Calculated properties

crystal & space group & functional & calculated band gap by G0W0, before the exciton [eV] \\
\hline
CsAlTe2 & C2/c & G0W0@r2SCAN, before the exciton & 3.58 \\
Mg4CdO5 & C2/m & G0W0@r2SCAN, before the exciton & 5.45 \\